Simulation summary

InN(000$\bar{1}$) with adsorbed H, reaction H(g) + H* → H2(g) (abstraction by a radical) at a surface N atom, 75% H coverage of the top-layer atoms, lateral cell area 1.30 nm²; r²SCAN+rVV10; d(H–H) at the TS (bond formed): 0.86 Å; R(N-H) in the transition-state geometry, bond broken: 1.37 Å; lower bound on ν$_{imag}$ at the transition state: 909 1/cm